With DFT-PBEsol, we obtain for brannerite-type CuV$_{2}$O$_{6}$ (C2/m) (remark: doubtful) a theoretical VBM–CBM gap of 0.0 eV.
With HSE06@PBE, we obtain for ordered Mg$_{0.5}$Cd$_{0.5}$Te$_{0.75}$Se$_{0.25}$ (C2) (-1.5% biaxial strain in the (001) plane, other dimensions held) a theoretical VBM–CBM gap of 2.3 eV.
With DFT-PBEsol, we obtain for MgBe2P2 (P-3m1) (-2.4% uniaxial strain along [11-20], other dimensions held) a theoretical VBM–CBM gap of 0.3 eV.
With PBEsol+U, we obtain for In2O (Pn-3m) a theoretical VBM–CBM gap of 0.0 eV.
With DFT-HSE06, we obtain for ordered AlSe$_{0.25}$S$_{0.75}$ (P$\bar{6}$m2) a theoretical VBM–CBM gap of 2.0 eV.
Calculations on Ba4Ti3O10 (Cmce) (at 3 GPa) with rSCAN yield a theoretical VBM–CBM gap of 2.2 eV.
Calculations on RuNiGa2 (P4/mmm) (at 6 GPa) with DFT-PBE yield a theoretical VBM–CBM gap of 0.0 eV.
With LAK, we obtain for a sheet of VBr3 (+1.5% biaxial strain in its plane) (remark: doubtful: the run may have ended in a false, metastable or unconverged electronic or spin state) a theoretical VBM–CBM gap of 0.0 eV.
With DFT-HSE06, we obtain for a sheet of SnPbSSe (remark: doubtful) a theoretical VBM–CBM gap of 1.4 eV.
Calculations on Mg$_{3}$S$_{2}$Se (P$\bar{3}$m1) (+1% biaxial strain in the (11-20) plane) with HSE06@PBE yield a theoretical VBM–CBM gap of 2.9 eV.
With DFT-HSE06, we obtain for ordered ZnTe$_{0.5}$S$_{0.25}$Se$_{0.25}$ (C2) (C2 order) a theoretical VBM–CBM gap of 2.0 eV.
With PBE0@PBE, we obtain for fergusonite LuTaO$_{4}$ (C2/c) a theoretical VBM–CBM gap of 6.6 eV.
With HSEsol, we obtain for ordered Na$_{0.5}$Li$_{0.5}$Se (P6$_{3}$/mmc) a theoretical VBM–CBM gap of 1.3 eV.
With DFT-HSE06, we obtain for cubic PbTiO3 (Pm-3m) (started as Pmmm) a theoretical VBM–CBM gap of 2.7 eV.
Calculations on Sc2TaNbO8 (P2) (-2.25% uniaxial strain along [001], other dimensions held) with DFT-r2SCAN yield a theoretical VBM–CBM gap of 4.2 eV.
Calculations on SnO2 (P42/nmc) with GW (G0W0@PBE) yield a theoretical VBM–CBM gap of 1.9 eV. Experimentally, SnO2 (P42/mnm) has a band gap of 3.6 eV (n-type).